| crystal | space group | system | method | remark | result |
|---|---|---|---|---|---|
| rhombohedral Y4Sc3InN8 | R3m | Cu_i^0 center, 48-atom supercell, elemental reference states | MACE-MPA-0 (machine-learned potential) | - | formation energy E_f 3.73 eV |
| hexagonal Zr3CoAl3Sn2 | P-62m | (10-10) surface plane, 12.1 Å thick film | hybrid DFT (HSE06) | doubtful: it includes the strain energy of another functional's geometry | γ_surf 1.24 J m⁻² |
| cubic ZrNbAl4 | F-43m | V_Al^0 center, cell size N_atoms = 24 | DFT (r2SCAN) | - | average outward breathing displacement of the defect's nearest neighbours -0.168 angstrom; greatest distance moved by any host atom 0.202 angstrom |
| rhombohedral Ru2Ni3Cu2 | R3m | - | MACE-MPA-0 (machine-learned potential) | - | cell volume per atom 12.3 Å^3/atom |